Calculated properties

crystal & symmetry & case & theory & remark & result \\
\hline
(010) Ga$_3$As$_2$Sb surface & Imm2 & 6.3-Å-thick slab & LDA & - & electron affinity 4.72 eV \\
NbW$_2$Mo$_3$ & C2/m & - & r²SCAN & - & volume 16.1 Å³/atom \\
(010) Sc$_3$In$_2$GaN$_6$ surface & C2/m & 9.6-Å-thick slab & GGA-PBEsol & - & electron affinity 3.47 eV \\
(100) BiCuSeO surface & P4/nmm & 7.8-Å-thick slab & LDA+U & - & calculated minimum direct band gap 0.629 eV \\
zinc-blende SnGe & - & - & GGA-PBEsol & - & formation energy per atom 0.03 eV atom⁻¹ \\
(010) VWGe$_2$Si$_2$ surface & Cmmm & 12.0-Å-thick slab & WC & doubtful: it includes the strain energy of another functional's geometry & surface energy 1.94 J/m^2 \\
tantalum carbide & P6$_3$mc & - & GGA-PBEsol & doubtful: the average over energy may be far from the value at the Fermi level itself, and can even change the other way & DOS within ~0.2 eV of E$_F$ 0.364 states/eV per atom \\
molysite (FeCl3) & R-3 & sheet, 3 layers & LDA & not the ground state & ionisation energy 7.07 eV \\
Hf$_2$ZrTiCu$_4$Si$_8$ & I4mm & - & GGA-PBE & - & volume 15.0 Å³/atom \\
(001) PdNi surface & Pmmn & 10.8-Å-thick slab & GGA-PBE & - & WF 4.64 eV \\
TiWAl$_6$ & C2/m & V$_{\mathrm{Al}}^{0}$ center (next to 8 Al, 3 Ti and 1 W), 24-atom supercell & SCAN & - & DOS within ~0.4 eV of E$_F$ 0.375 states/eV per atom \\
LiScNCl & R3m & - & GGA-PBEsol & - & volume 13.8 Å³/atom \\